Calculations on the band of the C-H stretch of CH2 bonded to C and N (the lower in wavenumber of 2 such; one mode per cell) at the reacting site before the step O-Hf(NEtMe)(OH)2* + H2O → O-Hf(OH)3* + HNEtMe (earlier: Hf(NEtMe)4 binds at O-H and loses NEtMe as HNEtMe, then H2O replaces the grafted group's NEtMe with OH, releasing HNEtMe (twice)) on α-cristobalite SiO2(101) slab bearing 4.9 single silanols (≡Si-OH) per square nanometer of surface (in-plane cell area of 1.6 nm²) with rev-vdW-DF2 (remark: not checked against measurements) yield an absolute IR intensity A per cell (E-field perpendicular to the surface) of 37 km/mol.